Calculated properties

1. MnFe9CoPt (space group I4/mmm, no. 139), ordering with I4/mmm symmetry, 0% of pairs unlike: DFT-r2SCAN magnetic moment 2.54 Bohr magnetons per atom
2. Ba2FePbO6 (space group Fm-3m, no. 225), P = 3 GPa: DFT-PBEsol (remark: not the ground state) magnetic moment 0.35 Bohr magnetons per atom
3. Ta4Ir5Bi5 (space group I-4, no. 82), in the Ta4Ir5Sb5 lattice: DFT-r2SCAN hole effective mass mh* harmonically averaged over directions 0.637 m0
4. WCo5PtAl (space group Amm2, no. 38): MACE-MPA-0 (machine-learned potential) compression modulus 230 GPa